At the r2SCAN+rVV10//rev-vdW-DF2 level, C2H6 adsorbed on Mo(110) (remark: the same calculation in rev-vdW-DF2 missed its lab check on binding energies) shows a harmonic ΔG_ads at 200 °C, 10 Pa of 0.63 eV, a harmonic ΔG_ads at 300 °C, 10 Pa of 0.83 eV and a harmonic ΔG_ads at 400 °C, 10 Pa of 1.01 eV.